Simulation summary

With r2SCAN+U, we obtain for HgNiMn₂O₆ (space group C2/m, no. 12) a volumetric mass density of 5.97 g cm⁻³ and an energy above the lowest-energy combination of other phases of 24 meV/atom.

With r2SCAN meta-GGA, we obtain for Ni₂H (space group Pnnm, no. 58) a volumetric mass density of 8.53 g cm⁻³, an energy above the lowest-energy combination of other phases of 55 meV/atom, an E_coh per atom of 3.84 eV/atom and a N(EF) of 1.25 per eV per atom.